r2SCAN+rVV10 gives the etch step CH3Cl(g) → CH3 (on 1 O and 1 Sr) + Cl (on 2 Sr) (CH3Cl breaking its C-Cl bond) on tetragonal SrTiO3(001) (clean, SrO-terminated) (1.21 nm^2 surface supercell) (remark: not checked against measurements) a reactant adsorption energy before reaction (negative means binding) of -0.47 eV and a ΔE from the separated reactants to the product of -1.91 eV.
HSE06-D3(BJ)//r2SCAN+rVV10 with a ωB97M-V cluster correction gives the etch step (*O)3Si(OH) + HF(g) → (*O)3SiF + H2O(g) (HF replacing OH) on α-quartz SiO2(10-10) with 7.6 vicinal silanols per nm² (supercell cross-section 1.31 nm²) (remark: not checked against measurements) an E_ads of the reactant (negative if bound) of -0.61 eV, a reaction energy from separated reactants to separated products of 0.05 eV, a reaction energy from separated reactants to adsorbed products of -0.73 eV and a desorption energy of the gas-phase product of 0.77 eV.